First-principles data

PBE gives ordered Cd0.5Hg0.5InAlO4 (No. 6) (-1.6% biaxial strain parallel to (001)) a theoretical band-gap energy of 0.53 eV.

PBE predicts that NiPdSi2 (No. 31) (under uniaxial strain of -4.5% in the [010] direction) has a theoretical band-gap energy of 0.00 eV.

PBEsol predicts that Ga5Al3P4As4 (Cm) has a theoretical band-gap energy of 1.25 eV.

HSE06 predicts that CuAu-type In0.5Ga0.5As (+1.5% biaxial strain parallel to (001)) has a theoretical band-gap energy of 0.30 eV. Experiment gives In0.5Ga0.5As (alloy) a band gap of 0.8 eV (polycrystal, 100 K, direct, n = 5e16 to 2.5e18 cm-3, photoconductivity).